Computed values

compound & symmetry & method & result \\
\hline
tetragonal CsN3 & I4/mcm & AFQMC on cohesion (against r2SCAN) & cohesive energy correction ΔE$_{coh}$ from AFQMC -0.02 eV per atom \\
anti-Ruddlesden-Popper Ca$_{4}$Sb$_{2}$O & I4/mmm & HSE06 hybrid DFT & calculated smallest direct band-gap energy E$_{g}$,dir 1.84 eV; calculated electronic band gap E$_{g}$ with SOC included 1.34 eV \\